Computed values

| crystal | case | functional | remark | result |
|---|---|---|---|---|
| low-density amorphous InGaZnO$_4$ (4.75 g/cm³) | Zn atom (bonded to 4 O; 2.04 Å from the defect) at an O vacancy holding one H (charge +1; as H on metal; the missing O was bonded to 2 Ga and 1 Zn; nearest metals Zn at 2.0 Å, Ga at 2.5 Å, Ga at 3.3 Å, In at 3.6 Å and In at 3.7 Å) | DFT (r2SCAN) | such values missed their lab check; a learned potential made the glass; includes a lasting rearrangement of the glass | quadrupole coupling C_Q of ⁶⁷Zn -32.0 MHz; field-gradient asymmetry η 0.79 |
| a-InZnO (In:Zn = 1:3) | Zn atom (neighbours O at 1.93, 1.95 and 1.97 Å; H at 1.61 Å; nearest metal Zn at 2.60 Å; 1.61 Å from the defect) at interstitial H (charge -1; as H on metal; nearest metals Zn at 1.6 Å, Zn at 1.9 Å, In at 2.7 Å, Zn at 2.9 Å and Zn at 2.9 Å) | HSE06 on r²SCAN geometries | such values missed their lab check; a learned potential made the glass; usually not the lowest form at this charge; includes a lasting rearrangement of the glass | quadrupole coupling C_Q of ⁶⁷Zn 18.1 MHz; field-gradient asymmetry η 0.54 |
| a-InZnO (In:Zn = 1:5) | Zn atom (bonded to 4 O; 2.50 Å from the defect) at interstitial H (charge +1; as a hydroxyl; nearest metals Zn at 2.5 Å, Zn at 2.5 Å, Zn at 2.6 Å, Zn at 2.7 Å and Zn at 2.8 Å) | HSE06 on r²SCAN geometries | such values missed their lab check; a learned potential made the glass; includes a lasting rearrangement of the glass | quadrupole coupling C_Q of ⁶⁷Zn 14.3 MHz |
| a-GaZnO (Ga:Zn = 5:1) | Zn atom (bonded to 5 O; to 4 O without the defect; 3.48 Å from the defect) at interstitial H (charge -1; as a hydroxyl; nearest metals Ga at 2.5 Å, Ga at 2.6 Å, Ga at 2.6 Å, Ga at 2.7 Å and Ga at 2.8 Å) | LAK on r²SCAN geometries | such values missed their lab check; a learned potential made the glass; metals trap two of the electrons, and in HSE06 such forms are almost never as stable as charge +1 | quadrupole coupling C_Q of ⁶⁷Zn 15.4 MHz |
| amorphous oxide with a metal composition of In:Ga:Zn = 1:1:2 | Zn atom (bonded to 4 O; 2.68 Å from the defect) at an O vacancy holding two H (charge +2; as one H on metal and a hydroxyl; the missing O was bonded to 2 In and 2 Zn; nearest metals Zn at 1.8 Å, In at 2.1 Å, In at 2.4 Å, Zn at 3.0 Å and Ga at 3.4 Å) | DFT (r2SCAN) | such values missed their lab check; a learned potential made the glass | quadrupole coupling C_Q of ⁶⁷Zn 20.5 MHz; field-gradient asymmetry η 0.63 |
| amorphous In-Ga-Zn oxide (In:Ga:Zn = 3:1:2) | Zn atom (bonded to 4 O; 3.76 Å from the defect) at an O vacancy (charge +2; the missing O was bonded to 1 In, 1 Ga and 2 Zn; nearest metals Zn at 2.0 Å, Zn at 2.3 Å, In at 2.6 Å, Ga at 2.6 Å and In at 3.3 Å) | LAK on r²SCAN geometries | such values missed their lab check; a learned potential made the glass | quadrupole coupling C_Q of ⁶⁷Zn -28.9 MHz |
| a-InZnO (In:Zn = 1:1) | Zn atom (bonded to 3 O; to 4 O without the defect; 2.52 Å from the defect) at interstitial H (charge -1; as a hydroxyl; nearest metals Zn at 2.5 Å, Zn at 2.5 Å, Zn at 2.6 Å, In at 2.6 Å and In at 2.6 Å) | LAK on r²SCAN geometries | such values missed their lab check; a learned potential made the glass; metals trap two of the electrons, and in HSE06 such forms are almost never as stable as charge +1 | quadrupole coupling C_Q of ⁶⁷Zn 47.0 MHz |
| amorphous oxide with a metal composition of In:Ga:Zn = 2:1:1 | Zn atom (bonded to 5 O; 3.41 Å from the defect) at interstitial H (charge -1; as H on metal; nearest metals Ga at 1.7 Å, Ga at 1.7 Å, Ga at 2.8 Å, Ga at 3.1 Å and Zn at 3.3 Å) | DFT (r2SCAN) | such values missed their lab check; a learned potential made the glass; usually not the lowest form at this charge | quadrupole coupling C_Q of ⁶⁷Zn -39.4 MHz; field-gradient asymmetry η 0.37 |